crystal  system  functional  remark  ZPE contribution to the adsorption energy of the precursor state before reaction [eV]
hydroxylated monoclinic HfO2(-111) with 2.3 terminal and 2.3 bridging OH/nm²  reaction O-H* + Ni(iPr-amd)2 → O-Ni(iPr-amd)* + HiPr-amd (first ligand exchange; iPr-amd = N,N'-diisopropylacetamidinato), lateral cell area of 1.31 nm²  r²SCAN+rVV10  crowded by its periodic images  0.02